Simulation summary

| compound | space group | system | theory | electron affinity [eV] |
|---|---|---|---|---|
| PbGeO4 | Cmmm | (010) surface, 10.3 Å film | revPBE+D3(BJ) | 6.89 |
| Na2BiSbO4 | C2 | (100) surface, 14.7 Å film | hybrid DFT (HSE06) | 3.87 |
| N$_{2}$OSi$_{2}$ | - | (110) thin film, around 14 Å in thickness | PBEsol+D3 | 2.99 |
| β-AlGaO3 | C2/m | (100) surface, 5.9 Å film | DFT (PBEsol) | 3.97 |